When H2Sb2HfO6 (P-3m1) (at 6 GPa) is calculated with HSE06@PBE, the calculated smallest direct gap is 4.607 eV.

When AlN (biaxially strained by +0.5% in the (101̄0) plane) is calculated with PW91, the electron effective mass is 0.29 m_e.

When CaIn₂P₂ (P6₃/mmc) is calculated with PBEsol, the hole mass (harmonic mean over directions) is 0.134 m_e.

We ran PBEsol on CaAl2 (I4/mmm) and found that its density of states within about 0.2 eV of the Fermi level is 0.462 states/eV per atom.